Within DFT-PBEsol, Sr2PdGa3 (Pmm2, No. 25) (remark: doubtful: it relaxed to a cell whose proportions differ from the given one's by over 8%) is found to have a density of states within about 0.2 eV of the Fermi energy of 0.623 states/eV per atom, a direction-averaged ω_p of 4.730 eV and a direction-averaged ρλ of 14.05 10⁻¹⁶ Ω m².